Crystal & Symmetry & System & Functional & Remark & Surface energy σ [J/m2] \\
\hline
Cs2Zn2STe2(110) & C2/m & 4.1 Å slab & HSE06 & - & 0.14 \\
ordered W0.6Mo0.4(010) & Fmmm & 6.7 Å slab & optB88-vdW & doubtful: it includes the strain energy of another functional's geometry & 3.31 \\
ordered Ta1.5Nb0.5Mo(110) & P4/mmm & 9.1 Å slab & vdW-DF-cx & doubtful: it includes the strain energy of another functional's geometry & 3.04 \\
Ba2Sc2Sb2P(100) & I4/mmm & 7.4 Å slab & r2SCAN+SOC & doubtful: it includes the strain energy of another functional's geometry & 0.72 \\
RhCo8(100) & I4/mmm & 7.5 Å slab & PBEsol & - & 2.79 \\
AgF(10-10) & P63/mmc & 10.6 Å slab & PET-MAD-S 1.6 (machine-learned potential) & - & 0.43 \\
Ti2VSi3 & Amm2 & (010) surface, 7.5 Å film & PET-OMat-S (machine-learned potential) & - & 1.97 \\
Zr2MoN3(100) & C2/m & 11.4 Å slab & BEEF-vdW & doubtful: it includes the strain energy of another functional's geometry & 2.24 \\
ScGeTe(100) & P4/nmm & 13.4 Å slab & PET-OMat-S (machine-learned potential) & - & 0.85 \\
Ta2Ru3Al(101) & P4/mmm & 5.9 Å slab & PBEsol & - & 3.20 \\
Al2BPAs2(11-20) & P3m1 & 9.4 Å slab & PBEsol & - & 0.42 \\
La4N2O & R-3m & (11-20) surface, 9.1 Å film & r2SCAN & - & 0.91 \\
AgSn2Se3(010) & Immm & 5.7 Å slab & r2SCAN & - & 0.21 \\
HfAg4Zn5(110) & P4/mmm & 4.3 Å slab & r2SCAN+D3(BJ)-ATM & doubtful: it includes the strain energy of another functional's geometry & 1.25 \\
double perovskite Ca2FeReO6(010) & - & 11.1 Å slab & PET-OMat-S (machine-learned potential) & - & 0.98 \\
ordered In0.8Ga0.2Te(001) & Immm & 10.8 Å slab & MACE-MPA-0 (machine-learned potential) & - & 0.21 \\
RbCaF3(101) & P4/mbm & 14.5 Å slab & PBEsol+D3(BJ) & doubtful: it includes the strain energy of another functional's geometry & 0.81 \\
Ti2Nb2CN3(110) & P4/mmm & 6.5 Å slab & HSE06 & doubtful: it includes the strain energy of another functional's geometry & 1.42 \\
Sc3AgIn2(10-10) & P-3m1 & 12.8 Å slab & HSEsol & doubtful: it includes the strain energy of another functional's geometry & 1.32 \\
ordered In0.6Al0.4Sb(100) & Imm2 & 9.0 Å slab & r2SCAN+D3(BJ)-ATM & - & 0.60 \\
TiVRhGa(110) & F-43m & 8.6 Å slab & r2SCAN+D3(BJ)-ATM & - & 2.45 \\
Fe2ZnAl & I-4m2 & (100) surface, 5.4 Å film & vdW-DF2 & doubtful: it includes the strain energy of another functional's geometry & 1.61 \\
ordered Mg0.2Cd0.8Se(100) & I-4 & 19.1 Å slab & PBEsol & - & 0.65 \\
Li2ZnSiS4 & I-4 & (100) surface, 11.1 Å film & HISS & doubtful: it includes the strain energy of another functional's geometry & 0.61 \\
Li2BaSiTe4(100) & I-42m & 3.7 Å slab & r2SCAN+SOC & doubtful: it includes the strain energy of another functional's geometry & 0.33 \\
ZrCo2Ni4 & I4/mmm & (101) surface, 7.3 Å film & BEEF-vdW & doubtful: it includes the strain energy of another functional's geometry & 2.18 \\
RbAlO2(110) & I-42d & 15.8 Å slab & LDA & doubtful: it includes the strain energy of another functional's geometry & 1.34 \\
IrNi2(001) & I4/mmm & 10.3 Å slab & r2SCAN+rVV10 & doubtful: it includes the strain energy of another functional's geometry & 2.68 \\
cubic K2GeF6(111) & - & 14.2 Å slab & TM & doubtful: it includes the strain energy of another functional's geometry & 0.15 \\
Sc2CoGa(110) & Fm-3m & 4.5 Å slab & PBEsol & not the ground state & 1.28 \\
Hf2ZrIrAu2Al3(010) & Amm2 & 11.6 Å slab & TM & doubtful: it includes the strain energy of another functional's geometry & 2.23 \\
V3CoNi2(110) & P4/mmm & 8.9 Å slab & PBEsol & - & 2.98 \\